| Compound | Symmetry | System | Method | Result | expt. |
|---|---|---|---|---|---|
| L21 TiRu2Al | - | (110) slab, thickness t = 6.4 Å | optB88-vdW | work function 4.5 eV | - |
| β-PbO | Pbcm | In substituting for Pb, 1 in 16 | rVV10 | computed widest gap near the Fermi level 0.778 eV; computed gap between filled and empty levels 0.399 eV | undoped PbO (massicot (β), Pbcm): band gap = 2.8 eV (approximate value) |